First-principles data

cotunnite-type SnCl$_2$ (space group Pnma) by the Bethe-Salpeter equation (on r2SCAN's bands) -> total oscillator strength of the lowest bright exciton 1.24 per nm³, E(S$_1$) − E(T$_1$) 395.5 meV, BSE binding energy of the lowest singlet exciton 0.519 eV, energy of the first bright exciton relative to the lowest singlet exciton 106 meV
γ-ZnCl$_2$ by the Bethe-Salpeter equation (on r2SCAN's bands) -> total oscillator strength of the lowest bright exciton 4.49 per nm³, E(S$_1$) − E(T$_1$) 177.1 meV, lowest bright exciton oscillator strength for optimally polarised light 6.7 per nm³, BSE binding energy of the lowest singlet exciton 0.694 eV, energy of the first bright exciton relative to the lowest singlet exciton 0.000 meV, energy of the first non-dark singlet exciton relative to the lowest singlet 0.000 meV